First-principles data

r2SCAN+rVV10 run on A15 Nb3Te (111)/rhombohedral RbPrSe2 (0001) interface (remark: this method failed a lab check: work of separation) finished: work of separation = 0.27 J/m²
r2SCAN+rVV10 with HSE06 band edges run on cubic PbS (111)/hexagonal CdS (0001)A heterojunction finished: valence offset (film less substrate) = 1.63 eV
r2SCAN+rVV10 run on Au (111) on top of Nb2C (01−12) (anti-CdI2 type) finished: work of separation = 3.29 J/m², work of adhesion (at most twice the metal's surface energy) = 2.45 J/m², contact angle = 0 degrees, spacing = 1.92 Å
r2SCAN+rVV10 run on Rh (111) on top of HfO2 (001) (tetragonal zirconia structure) (remark: this method failed a lab check: a work of adhesion's change between two substrates) finished: work of separation = 1.43 J/m², work of adhesion (at most twice the metal's surface energy) = 1.43 J/m², contact angle = 118 degrees
r2SCAN with HSE06 band edges run on crystalline MoZrN2 in contact with a-HfO2, interfacial oxygen 7 nm⁻² (remark: a learned potential made the glass; doubtful) finished: hole barrier = 2.854 eV
r2SCAN+rVV10 run on Rh (111) on top of YF3 (001) (β-YF3 type) (remark: this method failed a lab check: a work of adhesion's change between two substrates) finished: work of separation = 0.79 J/m², work of adhesion (at most twice the metal's surface energy) = 0.79 J/m², contact angle = 135 degrees
DFT-r2SCAN run on largely disordered Cd3Pd in contact with a-HfO2, interfacial oxygen 2 nm⁻² (remark: a learned potential made the glass) finished: work function of the parted electrode = 4.977 eV, unrelaxed work of separation = 2.114 J/m²
r2SCAN+rVV10 with HSE06 band edges run on K (110) on top of Ta2O5 (100) (B-type pentoxide type) finished: electron barrier = 0.38 eV
r2SCAN+rVV10 with HSE06 band edges run on δ-Ni2Si (100)/rhombohedral Al4C3 (0001) interface (remark: this method failed a lab check: a barrier's change between two metals on one substrate) finished: electron barrier = 1.05 eV, hole barrier = 1.09 eV
r2SCAN+rVV10 with HSE06 band edges run on Pd (001) on top of BaWO4 (101) (scheelite type) finished: electron barrier = 3.16 eV
DFT-HSE06 run on Al(001)/Si(001) interface with C on the Si site, 1.69×10¹⁴ cm⁻² (remark: an idealized interface; the same calculation in r2SCAN failed its lab check) finished: shift of the electron barrier (doped less clean) = -0.01 eV
HSE06 with spin–orbit coupling run on Al0.875In0.125N/Ga0.125Al0.875N, (0001) orientation, at the in-plane lattice constant of GaN (remark: this method failed a lab check: barrier for holes) finished: hole barrier from the first layer into the second = -0.034 eV
r2SCAN with HSE06 band edges run on Be/ZnTe (001) metal-semiconductor junction (remark: this method failed a lab check: a barrier's change between two contacts on one III–V crystal; this method failed a lab check: a barrier's change between two nitrides or other such compounds on Si or Ge) finished: electron barrier = 1.33 eV, hole barrier = 0.63 eV
dielectric-dependent PBE0 run on a-Be2Ga2O5/4H-SiC gate stack (remark: a learned potential made the glass) finished: calculated insulator gap = 5.958 eV
r2SCAN+rVV10 run on P21/c Ba3As14(001) on Ibam Ba2ZnAs2(010) finished: work of separation = 0.52 J/m², shortest distance across = 2.49 Å, interface dipole = 2.52 eV
r2SCAN+rVV10 run on tetragonal Ba3TiS5 (001)/orthorhombic Ba2PdF6 (100) interface finished: work of separation = 1.03 J/m², shortest distance across = 2.56 Å, interface dipole = -1.30 eV
r2SCAN+rVV10 with HSE06 band edges run on cubic HfW2 (100)/defect chalcopyrite ZnAl2Te4 (100) interface (remark: this method failed a lab check: a barrier's change between two metals on one substrate) finished: electron barrier = 1.43 eV, hole barrier = 0.76 eV
r2SCAN+rVV10 with HSE06 band edges run on Pm-3m VIr3(100) on I4/mcm Ba3TiS5(001) (remark: this method failed a lab check: a barrier's change between two metals on one substrate) finished: electron barrier = 0.72 eV, hole barrier = 1.49 eV
r2SCAN+rVV10 run on Sr (111) on top of ReB2 (11−20) (rhenium diboride type) finished: work of separation = 2.67 J/m², work of adhesion (at most twice the metal's surface energy) = 0.86 J/m², contact angle = 0 degrees, spacing = 2.24 Å
DFT-r2SCAN run on crystalline Nb3W in contact with a-HfSiO4, interfacial oxygen 2 nm⁻² (remark: a learned potential made the glass; this method failed its lab check) finished: effective work function = 4.248 eV
r2SCAN+rVV10 run on Fd-3m ZrW2(111) on P-3m1 Mg3Sb2(0001) (remark: this method failed a lab check: work of separation) finished: work of separation = 3.12 J/m²
r2SCAN+rVV10 run on Mo (110) on top of IrSi (011) (MnP type) (remark: this method failed its lab check) finished: work of separation = 4.29 J/m², work of adhesion (at most twice the metal's surface energy) = 4.29 J/m², contact angle = 74 degrees
r2SCAN+rVV10 run on cubic ScAl3 (100)/rock-salt KF (100) interface (remark: this method failed a lab check: work of separation) finished: work of separation = 0.47 J/m²
DFT-r2SCAN run on largely disordered BeTl in contact with a-Al2O3 (remark: a learned potential made the glass) finished: work function of the parted electrode = 3.819 eV, unrelaxed work of separation = 1.005 J/m²
r2SCAN+rVV10 run on cubic LiZn (110)/tetragonal AgInSe2 (110) interface finished: shortest distance across = 2.42 Å, interface dipole = -0.65 eV
r2SCAN+rVV10 run on TiAl (101) on top of OsO2 (110) (rutile type) finished: spacing = 0.85 Å
r2SCAN+rVV10 run on P6/mmm ScB2(0001) on R-3 CaSnO3(0001) finished: shortest distance across = 2.08 Å, interface dipole = 4.10 eV
r2SCAN+rVV10 run on rutile IrO2 (110)/tetragonal LaOF (001) interface (remark: this method failed a lab check: work of separation) finished: work of separation = 1.87 J/m²
r2SCAN+rVV10 run on hexagonal WN (0001)/rhombohedral AlF3 (10-11) interface (remark: this method failed a lab check: work of separation) finished: work of separation = 1.41 J/m²
a dielectric-dependent hybrid with spin–orbit coupling run on K0.5Na0.5Ta0.75Nb0.25O3/KNbO3, (001) orientation, at the in-plane lattice constant of SrTiO3 finished: hole barrier from the first layer into the second = -0.112 eV, calculated first layer's gap = 3.713 eV, calculated second layer's gap = 2.983 eV
r2SCAN+rVV10 run on P42/nmc ZrO2(100) on C2/c Bi2Se3O10(100) finished: work of separation = 1.00 J/m², shortest distance across = 1.74 Å, interface dipole = -1.59 eV
r2SCAN+rVV10 run on perovskite YScO3 (100)/cubic PbSe (110) interface finished: work of separation = 0.77 J/m², shortest distance across = 2.37 Å, interface dipole = -0.14 eV